DFT results

reaction [Cr(OH)(H₂O)₄]⁺(aq) ⇌ [Cr(OH)₂(H₂O)₃](aq) + H⁺(aq) by ωB97M-V/SMD//B3LYP-D4 with no outer waters and a literature proton hydration energy (remark: this method missed its lab check; the method's mean absolute error on like measurements is 4.1 log units) -> pK_a at 25 °C 9.5, ΔrG° at 25 °C 54.1 kJ mol⁻¹
the aqueous equilibrium C2H6NO2⁺ ⇌ C2H5NO2 + H⁺, ligand, in any protonation state: glycinate by ωB97M-V/SMD//B3LYP-D4 with no outer waters and a literature proton hydration energy (remark: this method missed its lab check; the method's mean absolute error on like measurements is 3.0 log units) -> pK_a at 25 °C 1.1, ΔrG° at 25 °C 6.5 kJ mol⁻¹